WC [P-6m2], F trapped at a vacancy of W, F next to 2 W and 6 C by DFT (r2SCAN) → q_Bader(F) -0.68 e, QTAIM atomic basin volume of F 8.1 Å3